Relaxed structures from a DFT study of SiH2CH3 adsorbed on Si-terminated tetragonal WSi2(112) precovered with 14.5 Si per nm²

They can include metastable forms and reference structures, such as a clean host or a free molecule. Learned potentials proposed many of the starting structures, and made any amorphous part.

A slab (CH5Si79W24), relaxed in rev-vdW-DF2 with the first 48 atoms held:
109
Lattice="12.8777 0 0 -3.2607 9.6582 0 0 0 27.5" pbc="T T F"
Si 3.079 3.092 6
Si 9.518 3.092 6
Si -0.154 6.311 6
Si 6.285 6.311 6
Si 3.051 9.531 6
Si 9.49 9.531 6
Si 5.51 2.3 6.67
Si 11.949 2.3 6.67
Si 2.276 5.519 6.67
Si 8.715 5.519 6.67
Si -0.957 8.739 6.67
Si 5.482 8.739 6.67
W 1.479 1.485 7.322
W 7.918 1.485 7.322
W 4.685 4.705 7.322
W 11.124 4.705 7.322
W 1.451 7.924 7.322
W 7.89 7.924 7.322
Si 3.887 0.671 7.973
Si 10.326 0.671 7.973
Si 0.654 3.89 7.973
Si 7.093 3.89 7.973
Si 3.86 7.109 7.973
Si 10.299 7.109 7.973
Si 3.085 3.098 8.643
Si 9.524 3.098 8.643
Si -0.148 6.317 8.643
Si 6.29 6.317 8.643
Si 3.057 9.537 8.643
Si 9.496 9.537 8.643
W 5.493 2.283 9.294
W 11.932 2.283 9.294
W 2.26 5.503 9.294
W 8.699 5.503 9.294
W -0.973 8.722 9.294
W 5.465 8.722 9.294
Si 1.462 1.468 9.946
Si 7.901 1.468 9.946
Si 4.668 4.688 9.946
Si 11.107 4.688 9.946
Si 1.435 7.907 9.946
Si 7.874 7.907 9.946
Si 3.893 0.676 10.616
Si 10.332 0.676 10.616
Si 0.66 3.896 10.616
Si 7.099 3.896 10.616
Si 3.866 7.115 10.616
Si 10.304 7.115 10.616
W 9.491 9.532 11.228
W 3.081 3.087 11.326
W 9.514 3.08 11.258
W -0.154 6.325 11.277
W 6.285 6.319 11.324
W 3.04 9.521 11.321
Si 5.506 2.259 11.905
Si 11.926 2.279 11.907
Si 2.259 5.503 11.912
Si 8.721 5.503 11.882
Si -1.024 8.748 11.934
Si 5.47 8.718 11.916
Si 1.44 1.464 12.619
Si 4.692 4.711 12.635
Si 11.107 4.678 12.649
Si 7.958 7.996 12.559
Si 7.918 1.463 12.702
Si 1.426 7.931 12.709
W 10.369 0.701 13.222
W 0.646 3.912 13.184
W 7.142 3.886 13.188
W 10.321 7.095 13.219
W 3.87 0.707 13.302
W 3.862 7.115 13.314
Si 9.573 3.12 13.849
Si -0.189 6.271 13.829
Si 6.365 6.26 13.916
Si 2.968 3.16 13.987
Si 3.01 9.534 13.968
Si -0.513 1.868 14.452
Si 5.39 2.654 14.486
Si 8.745 5.514 14.476
Si 2.123 5.664 14.534
Si -0.883 8.592 14.526
Si 5.395 9.053 14.483
Si 8.886 8.8 14.722
Si 2.637 1.392 15.612
Si -0.343 4.25 15.694
Si 4.866 5.949 15.7
Si 9.713 1.481 15.802
Si 7.784 3.294 15.79
Si -2.05 6.093 15.808
Si 7.27 7.26 16.003
Si 3.609 7.86 16.048
Si 4.763 0.449 16.064
Si 0.539 0.471 16.341
Si 3.701 3.926 16.313
Si 1.615 5.296 16.816
Si 11.8 2.24 16.901
Si 5.644 2.527 16.901
Si 8.659 5.399 16.901
Si -1.045 8.097 16.854
Si 5.64 8.951 16.885
Si 1.441 7.82 17.15
H 6.534 0.694 19.377
Si 2.156 8.123 19.384
H 3.411 7.317 19.533
H 4.812 0.854 19.798
C 5.71 0.236 19.942
H 1.094 7.481 20.221
H 5.973 0.252 21.01

A slab (CH5Si79W24), relaxed in rev-vdW-DF2 with the first 48 atoms held:
109
Lattice="12.8777 0 0 -3.2607 9.6582 0 0 0 27.5" pbc="T T F"
Si 3.079 3.092 6
Si 9.518 3.092 6
Si -0.154 6.311 6
Si 6.285 6.311 6
Si 3.051 9.531 6
Si 9.49 9.531 6
Si 5.51 2.3 6.67
Si 11.949 2.3 6.67
Si 2.276 5.519 6.67
Si 8.715 5.519 6.67
Si -0.957 8.739 6.67
Si 5.482 8.739 6.67
W 1.479 1.485 7.322
W 7.918 1.485 7.322
W 4.685 4.705 7.322
W 11.124 4.705 7.322
W 1.451 7.924 7.322
W 7.89 7.924 7.322
Si 3.887 0.671 7.973
Si 10.326 0.671 7.973
Si 0.654 3.89 7.973
Si 7.093 3.89 7.973
Si 3.86 7.109 7.973
Si 10.299 7.109 7.973
Si 3.085 3.098 8.643
Si 9.524 3.098 8.643
Si -0.148 6.317 8.643
Si 6.29 6.317 8.643
Si 3.057 9.537 8.643
Si 9.496 9.537 8.643
W 5.493 2.283 9.294
W 11.932 2.283 9.294
W 2.26 5.503 9.294
W 8.699 5.503 9.294
W -0.973 8.722 9.294
W 5.465 8.722 9.294
Si 1.462 1.468 9.946
Si 7.901 1.468 9.946
Si 4.668 4.688 9.946
Si 11.107 4.688 9.946
Si 1.435 7.907 9.946
Si 7.874 7.907 9.946
Si 3.893 0.676 10.616
Si 10.332 0.676 10.616
Si 0.66 3.896 10.616
Si 7.099 3.896 10.616
Si 3.866 7.115 10.616
Si 10.304 7.115 10.616
W 9.486 9.535 11.24
W 3.087 3.09 11.33
W 9.515 3.084 11.261
W -0.161 6.324 11.286
W 6.283 6.315 11.334
W 3.041 9.514 11.308
Si 5.507 2.255 11.893
Si 11.922 2.284 11.906
Si 2.263 5.498 11.923
Si 8.712 5.505 11.889
Si -1.029 8.745 11.927
Si 5.468 8.711 11.919
Si 1.441 1.472 12.58
Si 4.694 4.71 12.63
Si 11.101 4.685 12.65
Si 7.948 8 12.558
Si 7.926 1.458 12.676
Si 1.429 7.931 12.674
W 10.355 0.702 13.233
W 0.647 3.919 13.21
W 7.136 3.865 13.19
W 3.863 0.697 13.273
W 3.845 7.113 13.315
W 10.308 7.099 13.261
Si 9.56 3.12 13.847
Si -0.22 6.276 13.822
Si 6.339 6.23 13.935
Si 3.007 9.504 13.935
Si 2.966 3.063 13.965
Si -0.514 1.853 14.429
Si 5.441 2.546 14.484
Si 8.711 5.5 14.486
Si -0.967 8.663 14.532
Si 5.373 9.066 14.488
Si 2.013 5.813 14.589
Si 8.787 8.722 14.783
Si 2.678 1.294 15.621
Si -0.532 4.09 15.628
Si 4.797 5.986 15.703
Si 9.662 1.459 15.794
Si 7.768 3.274 15.79
Si 10.823 6.039 15.826
Si 4.896 0.393 15.993
Si 3.836 3.822 16.145
Si 7.197 7.232 16.051
Si 3.488 7.912 16.067
Si 0.421 0.591 16.202
Si -0.642 7.819 16.742
Si 1.586 4.571 16.758
Si 5.688 2.47 16.948
Si 8.638 5.383 16.911
Si 1.523 6.857 16.908
Si 5.552 8.951 16.889
Si 11.667 2.219 17.009
H 2.156 1.425 18.752
Si -1.315 8.592 18.87
H -2.809 8.544 18.965
H 3.699 0.678 19.24
C 2.606 0.627 19.361
H -0.768 7.555 19.809
H 2.367 0.827 20.417

A slab (CH5Si79W24), relaxed in rev-vdW-DF2 with the first 48 atoms held:
109
Lattice="12.8777 0 0 -3.2607 9.6582 0 0 0 27.5" pbc="T T F"
Si 3.079 3.092 6
Si 9.518 3.092 6
Si -0.154 6.311 6
Si 6.285 6.311 6
Si 3.051 9.531 6
Si 9.49 9.531 6
Si 5.51 2.3 6.67
Si 11.949 2.3 6.67
Si 2.276 5.519 6.67
Si 8.715 5.519 6.67
Si -0.957 8.739 6.67
Si 5.482 8.739 6.67
W 1.479 1.485 7.322
W 7.918 1.485 7.322
W 4.685 4.705 7.322
W 11.124 4.705 7.322
W 1.451 7.924 7.322
W 7.89 7.924 7.322
Si 3.887 0.671 7.973
Si 10.326 0.671 7.973
Si 0.654 3.89 7.973
Si 7.093 3.89 7.973
Si 3.86 7.109 7.973
Si 10.299 7.109 7.973
Si 3.085 3.098 8.643
Si 9.524 3.098 8.643
Si -0.148 6.317 8.643
Si 6.29 6.317 8.643
Si 3.057 9.537 8.643
Si 9.496 9.537 8.643
W 5.493 2.283 9.294
W 11.932 2.283 9.294
W 2.26 5.503 9.294
W 8.699 5.503 9.294
W -0.973 8.722 9.294
W 5.465 8.722 9.294
Si 1.462 1.468 9.946
Si 7.901 1.468 9.946
Si 4.668 4.688 9.946
Si 11.107 4.688 9.946
Si 1.435 7.907 9.946
Si 7.874 7.907 9.946
Si 3.893 0.676 10.616
Si 10.332 0.676 10.616
Si 0.66 3.896 10.616
Si 7.099 3.896 10.616
Si 3.866 7.115 10.616
Si 10.304 7.115 10.616
W 9.486 9.535 11.241
W 3.087 3.091 11.33
W 9.515 3.085 11.261
W -0.161 6.324 11.287
W 6.283 6.315 11.334
W 3.041 9.514 11.308
Si 5.507 2.255 11.893
Si 11.922 2.284 11.905
Si 2.262 5.498 11.922
Si 8.713 5.505 11.888
Si -1.029 8.745 11.926
Si 5.468 8.711 11.919
Si 1.441 1.472 12.581
Si 4.694 4.709 12.63
Si 11.101 4.686 12.65
Si 7.948 8 12.559
Si 7.925 1.458 12.675
Si 1.429 7.931 12.674
W 10.355 0.703 13.233
W 0.647 3.919 13.21
W 7.136 3.864 13.19
W 3.863 0.697 13.271
W 3.846 7.113 13.316
W 10.309 7.1 13.262
Si 9.559 3.12 13.847
Si -0.22 6.275 13.823
Si 6.341 6.229 13.935
Si 3.006 9.505 13.937
Si 2.966 3.063 13.965
Si -0.515 1.852 14.43
Si 5.44 2.546 14.483
Si 8.715 5.495 14.483
Si -0.958 8.662 14.532
Si 5.374 9.065 14.487
Si 2.015 5.807 14.587
Si 8.791 8.726 14.781
Si 2.683 1.297 15.621
Si -0.53 4.093 15.629
Si 4.799 5.984 15.702
Si 9.662 1.459 15.794
Si 7.765 3.27 15.789
Si 10.822 6.046 15.83
Si 4.894 0.391 15.999
Si 7.198 7.231 16.047
Si 3.836 3.82 16.145
Si 3.49 7.909 16.067
Si 0.429 0.597 16.203
Si -0.637 7.827 16.748
Si 1.587 4.567 16.764
Si 5.685 2.469 16.949
Si 8.636 5.376 16.906
Si 1.522 6.852 16.895
Si 5.555 8.948 16.888
Si 11.668 2.221 17.007
H 9.172 8.745 18.754
H 2.305 0.545 18.883
Si -1.203 8.724 18.866
H 9.776 7.218 19.442
C 9.927 8.307 19.423
H -0.22 8.1 19.813
H 9.756 8.699 20.437

A slab (CH5Si79W24), relaxed in rev-vdW-DF2 with the first 48 atoms held:
109
Lattice="12.8777 0 0 -3.2607 9.6582 0 0 0 27.5" pbc="T T F"
Si 3.079 3.092 6
Si 9.518 3.092 6
Si -0.154 6.311 6
Si 6.285 6.311 6
Si 3.051 9.531 6
Si 9.49 9.531 6
Si 5.51 2.3 6.67
Si 11.949 2.3 6.67
Si 2.276 5.519 6.67
Si 8.715 5.519 6.67
Si -0.957 8.739 6.67
Si 5.482 8.739 6.67
W 1.479 1.485 7.322
W 7.918 1.485 7.322
W 4.685 4.705 7.322
W 11.124 4.705 7.322
W 1.451 7.924 7.322
W 7.89 7.924 7.322
Si 3.887 0.671 7.973
Si 10.326 0.671 7.973
Si 0.654 3.89 7.973
Si 7.093 3.89 7.973
Si 3.86 7.109 7.973
Si 10.299 7.109 7.973
Si 3.085 3.098 8.643
Si 9.524 3.098 8.643
Si -0.148 6.317 8.643
Si 6.29 6.317 8.643
Si 3.057 9.537 8.643
Si 9.496 9.537 8.643
W 5.493 2.283 9.294
W 11.932 2.283 9.294
W 2.26 5.503 9.294
W 8.699 5.503 9.294
W -0.973 8.722 9.294
W 5.465 8.722 9.294
Si 1.462 1.468 9.946
Si 7.901 1.468 9.946
Si 4.668 4.688 9.946
Si 11.107 4.688 9.946
Si 1.435 7.907 9.946
Si 7.874 7.907 9.946
Si 3.893 0.676 10.616
Si 10.332 0.676 10.616
Si 0.66 3.896 10.616
Si 7.099 3.896 10.616
Si 3.866 7.115 10.616
Si 10.304 7.115 10.616
W 9.486 9.535 11.24
W 3.087 3.09 11.33
W 9.515 3.084 11.261
W -0.161 6.324 11.286
W 6.283 6.315 11.334
W 3.041 9.514 11.307
Si 5.507 2.255 11.893
Si 11.922 2.284 11.906
Si 2.263 5.498 11.923
Si 8.712 5.505 11.888
Si -1.028 8.745 11.925
Si 5.468 8.712 11.919
Si 1.441 1.472 12.581
Si 4.693 4.71 12.63
Si 11.101 4.685 12.65
Si 7.948 8.001 12.559
Si 7.926 1.459 12.676
Si 1.429 7.931 12.673
W 10.356 0.703 13.233
W 0.648 3.919 13.21
W 7.136 3.865 13.191
W 3.863 0.697 13.272
W 3.845 7.114 13.316
W 10.309 7.1 13.26
Si 9.56 3.121 13.848
Si -0.22 6.276 13.821
Si 6.339 6.23 13.935
Si 3.007 9.505 13.935
Si 2.966 3.061 13.966
Si -0.511 1.85 14.431
Si 5.44 2.546 14.484
Si 8.711 5.501 14.485
Si -0.963 8.663 14.529
Si 5.374 9.066 14.488
Si 2.014 5.811 14.587
Si 8.793 8.727 14.784
Si 2.679 1.294 15.624
Si -0.533 4.09 15.626
Si 4.799 5.986 15.704
Si 9.661 1.461 15.794
Si 7.766 3.272 15.791
Si 10.823 6.039 15.823
Si 4.894 0.392 15.997
Si 7.199 7.234 16.05
Si 3.835 3.822 16.144
Si 3.49 7.912 16.067
Si 0.423 0.595 16.213
Si -0.641 7.817 16.736
Si 1.586 4.568 16.758
Si 5.684 2.469 16.95
Si 8.638 5.382 16.911
Si 1.523 6.854 16.899
Si 5.555 8.953 16.889
Si 11.665 2.222 17.009
Si -1.313 8.632 18.847
H 2.356 0.406 19.016
H -2.804 8.547 18.957
H -0.774 6.501 20.034
H 0.589 7.644 20.139
C -0.507 7.559 20.173
H -0.847 7.87 21.173
